B82-Zr2Al (P6_3/mmc, hexagonal), (11-20) surface, d_slab = 9.7 Å; PET-OMat-S (machine-learned potential); surface energy 1.54 J/m²
VNbC2 (R-3m, rhombohedral), (10-10) surface, d_slab = 3.6 Å; PBE; surface energy 2.58 J/m²
InAlGaAs3 (C2221), (110) surface, 16.5 Å film; PBE (remark: doubtful: it includes the strain energy of another functional's geometry); surface energy 1.02 J/m²
Hf2ZrMoC4 (C2/m, monoclinic), (010) surface, d_slab = 4.9 Å; PET-OMat-S (machine-learned potential); surface energy 3.04 J/m²
PbGeSSe (Pmn21), (010) surface, 11.5 Å film; MS2 (remark: doubtful: it includes the strain energy of another functional's geometry); surface energy 0.14 J/m²
SnGeSSe (R3m, rhombohedral), (11-20) surface, d_slab = 8.0 Å; PBE (remark: doubtful: it includes the strain energy of another functional's geometry); surface energy 0.29 J/m²
SbSe3 (P4/mmm, tetragonal), (100) surface, d_slab = 8.7 Å; PET-OMAD-S (machine-learned potential); surface energy 0.08 J/m²
chalcopyrite CuInS2 (I-42d), (110) surface, 7.8 Å film; PBEsol; surface energy 0.50 J/m²